First-principles data

Within r²SCAN, the complex formed by a fluorine interstitial and a hydrogen interstitial in baddeleyite-type hafnium oxide (total magnetic moment 1 μB for q = +1 and 0 μB for q = 0) (remark: such barriers missed their lab check, and real ones can be far lower) is found to have a classical barrier to electron trapping by the defect in charge state +1, from configuration-coordinate curves of 1.10 eV.
Ta on Ga's site in wurtzite GaN (space group P63mc) (net spin 0 μB at charge +2 and 1 μB at charge +1) was studied in HSE (remark: such barriers missed their lab check, and real ones can be far lower), where its classical barrier to electron trapping by the defect in charge state +2, from configuration-coordinate curves equals 0.06 eV and its E_b,p (classical, CC diagram, q = +1 before capture) equals 1.99 eV.
The complex formed by a substitutional carbon dopant and a monovacancy in diamond cubic silicon (space group Fd-3m) (total magnetic moment 0 μB for q = 0 and 1 μB for q = -1) was studied in DD-r2SCAN (remark: the spin is unsure; may be a broken-symmetry spin state; from an extrapolated curve; such barriers missed their lab check, and real ones can be far lower), where its classical barrier to electron trapping by the defect in charge state 0, from configuration-coordinate curves equals 0.46 eV and its E_b,p (classical, CC diagram, q = -1 before capture) equals 0.70 eV.
The complex formed by a magnesium substitutional on silicon and the nitrogen vacancy in beta-silicon nitride (space group P6₃/m) (on N bonded to 3 Si at 1.73 Å on average, magnetization 1 μB per cell at charge 0 and 0 μB per cell at charge -1) was studied in DD-r2SCAN (remark: one charge is never the lowest (negative U); from an extrapolated curve; such barriers missed their lab check, and real ones can be far lower), where its classical barrier to electron trapping by the defect in charge state 0, from configuration-coordinate curves equals 2.00 eV, its E_b (Marcus), electron capture, q = 0 equals 2.19 eV, its E_b,p (classical, CC diagram, q = -1 before capture) equals 0.01 eV and its hole capture barrier from Marcus theory (initial charge state -1) equals 0.00 eV.
Within HISS, the complex formed by a hafnium substitutional on silicon and the oxygen vacancy in α-quartz silica (space group P3₂21) (total magnetic moment 0 μB for q = 0 and 1 μB for q = -1) (remark: the same atoms are lower as another defect; from an extrapolated curve; such barriers missed their lab check, and real ones can be far lower) is found to have a classical barrier to electron trapping by the defect in charge state 0, from configuration-coordinate curves of 0.00 eV.
Within HSE, a tellurium substitutional on oxygen in monoclinic gallium oxide (on O bonded to 3 Ga at 1.91 Å on average, magnetization 1 μB per cell at charge +1 and 0 μB per cell at charge 0) (remark: one charge is never the lowest (negative U); such barriers missed their lab check, and real ones can be far lower) is found to have a classical barrier to electron trapping by the defect in charge state +1, from configuration-coordinate curves of 0.26 eV and an E_b (Marcus), electron capture, q = +1 of 0.30 eV.
Within DD-r2SCAN, Ir on Si's site in 4H-SiC (space group P63mc) (on the hexagonal site of Si, net spin 1 μB at charge 0 and 2 μB at charge -1) (remark: from an extrapolated curve; such barriers missed their lab check, and real ones can be far lower) is found to have a classical barrier to electron trapping by the defect in charge state 0, from configuration-coordinate curves of 0.46 eV.
Within HISS, an antimony substitutional on gallium in monoclinic IGZO (InGaZnO₄) (space group P2/m) (ordered cation arrangement, net magnetization 0 μB (q = +2), 1 μB (q = +1)) (remark: one charge is never the lowest (negative U); from an extrapolated curve; such barriers missed their lab check, and real ones can be far lower) is found to have a classical barrier to electron trapping by the defect in charge state +2, from configuration-coordinate curves of 0.10 eV, an E_b (Marcus), electron capture, q = +2 of 0.12 eV and a hole capture barrier from Marcus theory (initial charge state +1) of 0.71 eV.
The aluminum vacancy in corundum (alumina) (total magnetic moment 3 μB for q = 0 and 2 μB for q = -1) was studied in DD-r2SCAN (remark: the spin is unsure; the carrier changes its orbital on the way; from an extrapolated curve; such barriers missed their lab check, and real ones can be far lower), where its E_b,p (classical, CC diagram, q = -1 before capture) equals 0.21 eV.
A molybdenum substitutional on indium in cubic indium oxide (on In bonded to 6 O at 2.19 Å on average, magnetization 0 μB per cell at charge +3 and 1 μB per cell at charge +2) was studied in HSE (remark: from an extrapolated curve; such barriers missed their lab check, and real ones can be far lower), where its classical barrier to electron trapping by the defect in charge state +3, from configuration-coordinate curves equals 0.00 eV.